First-principles data

Q: What does r2SCAN + T-matrix and Boltzmann transport give for Cr on Si's site in 4H-SiC (space group P63mc) (4H polytype, hexagonal (h) Si site, neutral, 2 unpaired electrons, 1e20 defects/cm³, averaged over directions) (remark: this method missed its lab check; leaves out scattering by the defect's spin or reorientation)?
A: The k$_L$ (T = 200 K) is 456 W/(m K), the k$_L$ (T = 400 K) is 173 W/(m K) and the k$_L$ (T = 600 K) is 112 W/(m K).